In2GeTe (I-42d)
functional: HSE06+D3
computed band gap: 0.65 eV

Y3Sb5O12 (I-43m)
functional: HSE06
computed band gap: 4.29 eV

ZnB2C8N8 (P-3m1)
functional: r2SCAN+rVV10
computed band gap: 5.86 eV

InLaS3 (Pnma)
functional: HSE06
computed band gap: 1.80 eV

SmK3Sb2O6 (P-3m1)
functional: r2SCANh
remark: 4f levels left out
computed band gap: 3.87 eV

Ga2TeS2 (I41md)
functional: DD-r2SCANH with spin-orbit coupling
computed band gap: 3.39 eV

InAgGeS4 (I-4)
functional: HSE06
computed band gap: 2.77 eV

SnMgO3 (Pbca)
functional: HSE06
computed band gap: 3.18 eV
observed: SnMgO3 (phase not stated): optical gap 3.38 eV (film, direct allowed, spray-deposited from 1:1 Mg:Sn solution, annealed at 500 C, Tauc plot)

perovskite GaNdO3
functional: HSE06
remark: 4f levels left out
computed band gap: 5.59 eV
observed: band gap 3.8 eV (single crystal)

TaAg2KSe4 (Ama2)
functional: HSE06
computed band gap: 2.43 eV

InSbSe (C2/m)
functional: HSE06
computed band gap: 0.00 eV

InPt2Sc (Fm-3m)
functional: r2SCAN
computed band gap: 0.00 eV

Ni13Y4C4 (Cmmm)
functional: r2SCAN
computed band gap: 0.00 eV

Al10ZnO16 (R3m)
functional: r2SCAN0
computed band gap: 7.89 eV

RbCO2N5 (Cc)
functional: DD-r2SCANH with spin-orbit coupling
computed band gap: 6.23 eV

Tl2Te3 (C2/c)
functional: HSE06
computed band gap: 1.10 eV
observed: band gap 0.7 eV